Computed values

crystal, space group, method, net moment [μB per atom]
LaZnAsTe, P3m1, r2SCAN+rVV10, 0.00